| crystal | system | theory | remark | result |
|---|---|---|---|---|
| a free-standing (100) film of 6 cation layers cut from non-polar orthorhombic (Pbcn) HfO2 | indexed on a 4.9 × 5.7 × 5.2 Å cell, at -1.5% biaxial strain, bare | r2SCAN+rVV10 | not checked against measurements | mean cation–anion bond length in cation layer 1 (numbered from the surface, average of the two faces) 2.013 Å; mean cation–anion bond length in cation layer 2 (numbered from the surface, average of the two faces) 2.079 Å; mean cation–anion bond length in cation layer 3 (numbered from the surface, average of the two faces) 2.077 Å |
| freestanding (100)-oriented Hf0.5Zr0.5O2 thin film 6 cation layers thick, cut from the ferroelectric orthorhombic Pca2_1 phase | polar axis: c, ordering: alternate Hf/Zr planes, surface substitution: O → NH, count on each face: 1 per 26 Å² cell | r2SCAN+rVV10 | not checked against measurements | average bond length in cation layer 1 from the positive polar surface 2.068 Å; average bond length in cation layer 2 from the positive polar surface 2.117 Å; average bond length in cation layer 3 from the positive polar surface 2.129 Å; average bond length in cation layer 4 from the positive polar surface 2.129 Å; average bond length in cation layer 5 from the positive polar surface 2.119 Å; average bond length in cation layer 6 from the positive polar surface 2.067 Å |
| a free-standing (011) film of 8 cation layers cut from monoclinic (P21/c) ZrO2 | with 3 × (O replaced by 2 F) on each face per 38 Å² cell | r2SCAN+rVV10 | not checked against measurements | mean cation–anion bond length in cation layer 1 (numbered from the surface, average of the two faces) 2.077 Å; mean cation–anion bond length in cation layer 2 (numbered from the surface, average of the two faces) 2.135 Å; mean cation–anion bond length in cation layer 3 (numbered from the surface, average of the two faces) 2.154 Å; mean cation–anion bond length in cation layer 4 (numbered from the surface, average of the two faces) 2.129 Å |